Mg2VI6 in C2/m, sheet, 2 layers / rVV10 / largest local magnetic moment (spin contribution): 2.740 μ_B
LiFeAl₂O₆ in C2/m, No. 12, (010) surface plane, 16.8 Å thin film / HISS (remark: not the ground state) / calculated electronic band gap: 3.00 eV